DFT results

Task: estimate the hybrid DFT (HSE06) result for AlAgSiTeSe₃ [P1, #1].
Answer: bulk modulus 33 GPa

Q: What does SevenNet-l3i5 (machine-learned potential) give for MoCr3Rh4 [I4/mmm] (remark: not the ground state)?
A: The bulk modulus is 235 GPa.